Computed values

tetragonal Tl2Te5 [I4/m, No. 87] was studied in LDA, where its theoretical energy gap equals 0.2 eV. tetragonal Ni9Pt2Mn [P4/mmm, No. 123] was studied in PBE, where its mass per unit volume equals 11.27 g cm⁻³, its average nearest-neighbor distance equals 2.547 Å, its lattice parameter a equals 3.627 Å, its c equals 10.90 Å and its Mn-site bond length averaged over the 12 nearest neighbours equals 2.540 Å. Within PBEsol, tetragonal PtCo6Mn [P4/mmm, No. 123] (-0.75% biaxial strain in the (100) plane) is found to have an average volume per atom of 11 Å3/atom. monoclinic Cu5Pt [C2/m, No. 12] was studied in TPSS, where its electronic density of states near the Fermi level (within about 0.2 eV) equals 0.316 states/eV per atom.